Computed values

Task: estimate the r²SCAN+rVV10 result for the (001) surface of La4C2Br5 (space group Immm) (ending in LaBr2 over C).
Answer: Δz of surface La (positive away from the slab center) -0.10 Å and Δz of surface Br (positive away from the slab center) 0.11 Å

Q: What does r²SCAN+rVV10 give for K2Pt(OH)6 (space group P-3)?
A: The calculated electronic band gap is 3.1 eV.

Q: What does r²SCAN+rVV10 give for the ScOCl(001) surface (space group Pmmn, #59) (Cl termination above Sc, from the bulk band edges)?
A: The E_vac − E_CBM is 3.9 eV.

Task: estimate the HSE06 result for an Al–Sc defect pair (Al_Hf–Sc_Hf) in m-HfO2 (remark: the host may rearrange around Al_Hf–Sc_Hf(0)).
Answer: (0/−2) charge transition level above the VBM 1.57 eV and (0/−2) charge transition level below the CBM 4.12 eV

Q: What does r²SCAN with HSE06 band edges give for a Sn vacancy in inverse spinel Zn2SnO4 (space group Imma, #74) (remark: further charges may be stable)?
A: The (+1/0) charge transition level above the VBM is 0.70 eV, the (+1/0) charge transition level below the CBM is 2.11 eV, the (0/−1) charge transition level above the VBM is 1.17 eV, the (0/−1) charge transition level below the CBM is 1.65 eV, the (−1/−2) charge transition level above the VBM is 1.27 eV and the (−1/−2) charge transition level below the CBM is 1.54 eV.

Task: estimate the r²SCAN+rVV10 result for the (101) surface of chalcopyrite AgInSe2 (space group I-42d) (ending in Se over In, Se and In, from the bulk band edges).
Answer: E_vac − E_CBM 5.3 eV

Task: estimate the r²SCAN result for a vacancy–H defect pair (V_Sc–H_i) in cubic Sc2O3 (space group Ia-3, #206).
Answer: metastable (0/−1) charge transition level above the VBM 0.54 eV, metastable (−1/−2) charge transition level above the VBM 0.78 eV and metastable (−3/−4) charge transition level above the VBM 3.47 eV

Q: What does r²SCAN give for the NdAuSn(21-30) surface (space group P6_3/mmc, #194) (Au (out of AuSn) termination above Sn (out of AuSn) and 2 Nd)?
A: The half the trace of the surface stress tensor (tensile positive) is 0.3 N/m.

Q: What does r²SCAN+rVV10 give for the (110) surface of C15H16AgN3O3S (space group P-1) (ending in 2 H (out of C2H5S) over half a plane of C, C2H3S (out of C2H5S) and C3H)?
A: The half the trace of the surface stress tensor (tensile positive) is 0.1 N/m.

Q: What does HSE06 give for an Y–vacancy defect pair (Y_Al–V_Al) in alpha-Al2O3 (remark: Y_Al–v_Al can rearrange into a lower defect; shallow levels aren't counted)?
A: The lowest stable charge state is -3 e.

Task: estimate the r²SCAN+rVV10 result for GaAlSe3 (space group Cmc2_1, #36).
Answer: energy above the convex hull 15 meV atom⁻¹, cohesive energy (E_coh) 3.81 eV per atom and crystallographic density D_x 4.84 g/cm3

Task: estimate the r²SCAN result for the La3Y13O24(001) surface (space group C2, #5) (La3YO6 termination above YO2, from the bulk band edges).
Answer: E_vac − E_CBM 0.0 eV

Q: What does r²SCAN give for the ε-FeSi-type NiSi(110) surface (Si termination above NiSi)?
A: The surface formation energy is 1.0 J/m2.

Task: estimate the r²SCAN result for an isolated Cu solute atom in NiPtZn3Sn2 (space group P6_3/mmc, #194) (remark: it replaces Zn).
Answer: heat of solution ΔH_sol at the solubility limit -0.06 eV and ΔV -3.2 Å³ per solute atom

Q: What does HSE06 give for the (101) surface of In2MoO6 (space group P42/mnm) (ending in InO over O, from the bulk band edges)?
A: The E_vac − E_CBM is 5.9 eV.

Q: What does r²SCAN give for the (11-1) surface of pavonite (AgBi3S5) (S termination above BiS, from the bulk band edges)?
A: The ionization potential (IP) is 4.9 eV.

Task: estimate the r²SCAN with HSE06 band edges result for an Ag vacancy in Ag4P2S7 (space group C2/c, #15) (site 8f at 0.04 0.22 0.05, in the growth that favours it most).
Answer: energy of defect formation with the Fermi level at the gap centre -0.40 eV

Q: What does HSE06 give for a Ge–Ge defect pair (Ge_In–Ge_In) in cubic In2O3?
A: The pairing energy (Ge_In• + Ge_In• -> (Ge_In–Ge_In)••, positive if bound) is -0.50 eV.

Q: What does r²SCAN give for a Zr–H defect pair (Zr_Al–H_i) in wurtzite AlN?
A: The pairing energy (Zr_Al• + H_i• -> (Zr_Al–H_i)••, positive if bound) is -0.32 eV, the pairing energy (Zr_Al• + H_i′ -> (Zr_Al–H_i)×, positive if bound) is 1.30 eV and the pairing energy (Zr_Al× + H_i′ -> (Zr_Al–H_i)′, positive if bound) is 0.79 eV.

Q: What does r²SCAN+U give for the (100) surface of Sr2MoO4 (space group Pbca) (ending in half a plane of O over Sr2MoO2, from the bulk band edges)?
A: The ionization potential (IP) is 3.8 eV.

Task: estimate the r²SCAN result for NiCr3(SO4)6 (space group R3, #146).
Answer: E_form -1.6 eV per atom

Task: estimate the r²SCAN with HSE06 band edges result for H in an interstitial position in Ba2CaC6O6N6 (space group R-3, #148) (in the growth that favours it most).
Answer: energy of defect formation with the Fermi level at the gap centre 1.04 eV

Q: What does r²SCAN with HSE06 band edges give for H in an interstitial position in SrC2O2N2 (space group R3c, #161) (in the growth that favours it most)?
A: The energy of defect formation with the Fermi level at the gap centre is 1.20 eV.

Task: estimate the r²SCAN result for the (110) surface of DyNiBi (space group F-43m) (ending in DyNiBi over DyNiBi) (remark: 4f levels left out).
Answer: surface LUMO depth below the bulk conduction band minimum 0.10 eV and half the trace of the surface stress tensor (tensile positive) 1.1 N/m

Task: estimate the r²SCAN result for the ordered Mg0.2Zn0.8Se(10-10) surface (space group P3m1, #156) (Mg2Zn3Se5 termination above Zn5Se5, from the bulk band edges).
Answer: E_vac − E_CBM 3.9 eV

Task: estimate the HSE06 result for B on Si's site in 6H-SiC (space group P63mc) (site 2b at 1/3 2/3 0.17) (remark: further charges may be stable).
Answer: photoluminescence linewidth at 300 K for recombination of a conduction-band electron with the defect in charge state 0 0.69 eV

Task: estimate the r²SCAN result for a neutral Bi vacancy in Ba2Bi2O7 (space group Imma, #74) (site 4b at 0 0 0.5, Bi-rich).
Answer: defect formation enthalpy ΔH_f 7.1 eV

Task: estimate the r²SCAN with HSE06 band edges result for a N dopant on an O site in Bi2W2O9 (space group Pbcn, #60) (site 8d at 0.09 0.47 0.99).
Answer: photoluminescence linewidth at 300 K for recombination of a conduction-band electron with the defect in charge state 0 0.63 eV

Q: What does r²SCAN give for the (001) surface of Ca4GaNbO8 (space group P21/c) (ending in O over O and CaO)?
A: The surface formation energy is 1.0 J/m2.

Q: What does r²SCAN with HSE06 band edges give for Dy on Cu's site in CuGa2AsSe2 (space group I-4m2) (in the growth that favours it most) (remark: further charges may be stable)?
A: The formation energy at the VBM for charge state +2 is 1.33 eV, the formation energy at the VBM for charge state +1 is 2.18 eV and the formation energy at the VBM for charge state 0 is 3.05 eV.

Q: What does r²SCAN give for the Li2AgGe(0001) surface (space group R-3m, #166) (Li termination above Ag)?
A: The surface formation energy is 0.5 J/m2.

Q: What does r²SCAN give for a Cl–Mo defect pair (Cl_S–Mo_W) in tungstenite (WS2) (space group P6_3/mmc, #194)?
A: The pairing energy (Cl_S• + Mo_W× -> (Cl_S–Mo_W)•, positive if bound) is 0.07 eV and the pairing energy (Cl_S× + Mo_W× -> (Cl_S–Mo_W)×, positive if bound) is 0.29 eV.